SnSi$_{7}$C$_{8}$ (P3m1), shear strain of +2.25% between the [11-20] and [0001] directions; PW91; theoretical E$_{g}$^dir 2.369 eV
Pb$_{2}$AsTaO$_{6}$ (Amm2); HSE06@PBE; theoretical E$_{g}$^dir 2.341 eV
SnPBr (P3m1), at 2 GPa; HSE06@PBE; theoretical E$_{g}$^dir 1.779 eV
Ge2ZrHfO6 (Pmm2); DFT-PBEsol; theoretical E$_{g}$^dir 1.878 eV
GeSi7C8 (P3m1); PBE0@PBE; theoretical E$_{g}$^dir 5.048 eV
K$_{2}$NaCl$_{3}$ (P-3m1), (0001)-plane biaxial strain: +1.5%; HSE06@PBE; theoretical E$_{g}$^dir 6.345 eV
LuGa$_{2}$AlS$_{6}$ (R3); DFT-PBE; theoretical E$_{g}$^dir 1.268 eV
InAlN$_{2}$ (P4/mmm); HSEsol; theoretical E$_{g}$^dir 3.576 eV [experiment: Al0.5In0.5N (alloy, wurtzite, P63mc): optical gap 2.56 eV (film, sputtered on sapphire, degenerate n-type 10^20-10^21 cm-3, Burstein-Moss shifted)]